Simulation summary

r2SCAN+U shifted to the HSE06 gap predicts that V3O5F3 in Cc has a calculated energy difference ΔE (absorption onset minus band gap) of 0.22 eV, a photon energy hν at the 10 per micron onset of direct absorption of 2.67 eV, a direct absorption coefficient at 589 nm of 0.00 per μm and an ideal solar conversion efficiency of a 0.5 micron thick PV cell without phonon-assisted absorption of 13.7 %.
r2SCAN+rVV10 shifted to the HSE06 gap predicts that monoclinic HgCd2S3 in Cc, no. 9 has a calculated energy difference ΔE (absorption onset minus band gap) of 0.02 eV, a photon energy hν at the 10 per micron onset of direct absorption of 2.74 eV, a direct absorption coefficient at 589 nm of 6.4 per μm and an ideal solar conversion efficiency of a 0.5 micron thick PV cell without phonon-assisted absorption of 30.7 %.
r2SCAN+U shifted to the HSE06 gap gives Ba7Ca2Mn5O20 in R-3m a calculated energy difference ΔE (absorption onset minus band gap) of 0.42 eV, a photon energy hν at the 10 per micron onset of direct absorption of 3.13 eV, a direct absorption coefficient at 589 nm of 0.00 per μm and an ideal solar conversion efficiency of a 0.5 micron thick PV cell without phonon-assisted absorption of 4.1 %.
r2SCAN+U shifted to the HSE06 gap gives triclinic CsCoRuF6 in P-1, no. 2 a calculated energy difference ΔE (absorption onset minus band gap) of 0.38 eV, a photon energy hν at the 10 per micron onset of direct absorption of 4.59 eV, a direct absorption coefficient at 589 nm of 0.00 per μm and an ideal solar conversion efficiency of a 0.5 micron thick PV cell without phonon-assisted absorption of 2.7 %.